First-principles data

a-SiO₂ with an OH site density of 4.1 sites/nm², tetrakis(dimethylamido)molybdenum adsorbed on a full inhibitor layer of (dimethylamino)trimethylsilane (bound by SiMe3(NMe2) + H* → SiC3H9* + C2H7N; 2.8 per nm²), 1.45 nm² cell by rev-vdW-DF2//r2SCAN+rVV10 (remark: not checked against measurements; one patch of a glass that a learned potential made; the slab has a lower form) => molecular ΔE_ads (negative for binding) -0.42 eV
clean Ru(0001), MoO2Cl2 adsorbed on a full inhibitor layer of 3-hexyne (bound by hexyne → C6H9* + ½ H2; 3.2 per nm²), 1.57 nm² cell by optB88-vdW//r2SCAN+rVV10 (remark: not checked against measurements) => molecular ΔE_ads (negative for binding) -0.72 eV